DFT results

ZrP2O6F2 in P-3m1, under biaxial strain of +2% in the (0001) plane; SevenNet-0+D3(BJ) (machine-learned potential); energy relative to the unstrained cell: 6.011 meV/atom; mean in-plane stress, positive in tension: 3.614 GPa
MnFeInGa in Pmmm, -3% (010) biaxial strain, out-of-plane dimension fixed; SevenNet-l3i5 (machine-learned potential) (remark: doubtful: it relaxed to a cell whose proportions differ from the given one's by over 8%); energy relative to the unstrained cell: 15.02 meV/atom; mean in-plane stress, positive in tension: -5.816 GPa
SnGeSSe in R3m, under biaxial strain of +3% in the (0001) plane; r²SCAN; energy relative to the unstrained cell: 9.447 meV/atom; mean in-plane stress, positive in tension: 2.127 GPa
BaCa2SeO6 in R-3, under biaxial strain of +2% in the (0001) plane; PET-OMat-S (machine-learned potential); energy relative to the unstrained cell: 7.481 meV/atom; mean in-plane stress, positive in tension: 3.800 GPa
rhombohedral KNbO3 in R3m, +2% biaxial strain in the (0001) plane; SevenNet-0+D3(BJ) (machine-learned potential); energy relative to the unstrained cell: 8.275 meV/atom; mean in-plane stress, positive in tension: 4.825 GPa
LaAg2Al2 in I4/mmm, ε_[110] = +2%, uniaxial; MACE-MPA-0 (machine-learned potential); energy relative to the unstrained cell: 1.703 meV/atom; uniaxial stress, positive in tension: 1.245 GPa
Mg3CdTeS3 in R3m, ε_[11-20] = -1%, uniaxial; PBEsol; energy relative to the unstrained cell: 0.363 meV/atom; uniaxial stress, positive in tension: -0.459 GPa
TaCu2In in Fm-3m, under biaxial strain of +2% in the (110) plane; PET-OMat-S (machine-learned potential); energy relative to the unstrained cell: 7.654 meV/atom; mean in-plane stress, positive in tension: 3.760 GPa
HgZn7S6Te2 in P3m1, +3% (0001) biaxial strain, out-of-plane dimension fixed; Stillinger-Weber (force field); energy relative to the unstrained cell: 30.20 meV/atom; mean in-plane stress, positive in tension: 6.459 GPa
InGa3P2Sb2 in R3m, [11-20]–[1-100] shear strain: +4.5%; PET-OMAD-S (machine-learned potential); energy relative to the unstrained cell: 4.118 meV/atom; shear stress: 1.123 GPa
LaAuSn in P63mc, under biaxial strain of -1% in the (0001) plane; PBEsol; energy relative to the unstrained cell: 2.518 meV/atom; mean in-plane stress, positive in tension: -1.602 GPa
ZrGeO4 in Cmmm, -2.25% biaxial strain in the (010) plane, other dimensions held; LDA; energy relative to the unstrained cell: 25.29 meV/atom; mean in-plane stress, positive in tension: -17.34 GPa